| compound | method | remark | E<sub>act</sub> vs. separately adsorbed reactants [eV] |
|---|---|---|---|
| the reaction Ru(CH3)Cl(CO)3* + H* → RuCl(CO)3* + CH4* on Ru(0001) | optB88-vdW//rev-vdW-DF2 | the same calculation in rev-vdW-DF2 missed its lab check; a much lower path may exist | 1.25 |